DFT results

Within r²SCAN, an O atom (bonded to 4 In; 3.53 Å from the defect) (the lower in shift of 2 such) at interstitial H (charge +1; as a hydroxyl; nearest metals In at 2.6 Å, In at 2.7 Å, In at 2.8 Å, In at 2.9 Å and In at 3.0 Å) in indium zinc oxide (amorphous, 2 In per 1 Zn) (remark: not checked against measurements; a learned potential made the glass; without the cell's charged background, about 0.2 eV higher per unit of positive charge; with the core hole its sign may differ) is found to have an initial-state O 1s binding-energy shift (relative to its element's mean in the defect-free film) of -0.35 eV and an initial-state O 1s binding-energy shift (relative to the same atom without the defect) of -0.13 eV.